{"compound": "Ga7AlP8", "space_group": "P-4m2", "system": "+2.4% biaxial strain in the (001) plane, other dimensions held", "method": "GFN1-xTB (tight binding)", "strain energy per atom [meV atom⁻¹]": 11.82, "avg. in-plane stress (+ = tension) [GPa]": 3.348}
{"compound": "cubic BaSrTi2O6", "space_group": "Fm-3m, No. 225", "system": "ε_biax = +2.4% in the (001) plane, all other strains zero", "method": "PBEsol", "strain energy per atom [meV atom⁻¹]": 17.53, "avg. in-plane stress (+ = tension) [GPa]": 9.140}
{"compound": "CsSnCl2Br perovskite", "space_group": "P4/mmm, No. 123", "system": "+2% (001) biaxial strain", "method": "PET-OMAD-S (machine-learned potential)", "strain energy per atom [meV atom⁻¹]": 5.130, "avg. in-plane stress (+ = tension) [GPa]": 1.117}
{"compound": "Ba3ZrTi2O9", "space_group": "Pmm2", "system": "+3.6% biaxial strain in the (001) plane, other dimensions held", "method": "rigid-ion Morse (force field)", "remark": "doubtful", "strain energy per atom [meV atom⁻¹]": 38.11, "avg. in-plane stress (+ = tension) [GPa]": 11.31}
{"compound": "monoclinic GeSi11", "space_group": "C2, No. 5", "system": "under +2.25% shear between [100] and [010]", "method": "Tersoff (force field)", "strain energy per atom [meV atom⁻¹]": 2.208, "τ [GPa]": 1.555}
{"compound": "anatase-type SnO2", "system": "-1.5% (100) biaxial strain", "method": "PBEsol", "strain energy per atom [meV atom⁻¹]": 6.470, "avg. in-plane stress (+ = tension) [GPa]": -4.853}
{"compound": "Sn3GeTe4", "space_group": "R3m", "system": "+2.4% biaxial strain in the (10-10) plane", "method": "PBEsol", "strain energy per atom [meV atom⁻¹]": 6.397, "avg. in-plane stress (+ = tension) [GPa]": 1.436}
{"compound": "hcp Co", "space_group": "P63/mmc", "system": "+1% uniaxial strain along [0001]", "method": "EAM (force field)", "strain energy per atom [meV atom⁻¹]": 0.991, "uniaxial stress (tension positive) [GPa]": 2.817}
{"compound": "rhombohedral Zn7S2Se5", "space_group": "R3m, No. 160", "system": "+2.25% axial strain in the [0001] direction", "method": "PBE", "strain energy per atom [meV atom⁻¹]": 3.196, "uniaxial stress (tension positive) [GPa]": 2.165}
{"compound": "monoclinic NbWS3Se", "space_group": "C2/m, No. 12", "system": "ε_biax = +1.5% in the (100) plane, all other strains zero", "method": "PBE+D3(BJ)", "strain energy per atom [meV atom⁻¹]": 5.593, "avg. in-plane stress (+ = tension) [GPa]": 3.417}
{"compound": "ferroelectric orthorhombic ZrO2", "system": "-1.5% axial strain in the [010] direction", "method": "PBE", "strain energy per atom [meV atom⁻¹]": 2.446, "uniaxial stress (tension positive) [GPa]": -4.301}
{"compound": "trigonal Mg6SeTe5", "space_group": "P3m1, No. 156", "system": "under +1.8% shear between [1-100] and [0001]", "method": "PBE", "strain energy per atom [meV atom⁻¹]": 0.370, "τ [GPa]": 0.199}